According to hybrid DFT (HSE06), Ca4Sn3O10 (I4/mmm) has a calculated E$_g$^dir of 4.359 eV.